Computed values

Within r²SCAN, an O atom (bonded to 2 In and 1 Ga; 2.74 Å from the defect) at interstitial H (charge -1; as H on metal; nearest metals Zn at 1.6 Å, In at 2.0 Å, Ga at 2.9 Å, Ga at 3.1 Å and In at 3.3 Å) in amorphous InGaZnO4 of low density (5.24 g/cm³) (remark: not checked against measurements; a learned potential made the glass; usually not the lowest form at this charge; without the cell's charged background, about 0.2 eV higher per unit of positive charge; with the core hole its sign may differ) is found to have an O 1s XPS binding energy shift (initial-state approximation) referenced to the mean of all O sites in the defect-free film of 0.01 eV and an O 1s binding energy shift without final-state effects, relative to the same atom in the absence of the defect of -0.26 eV.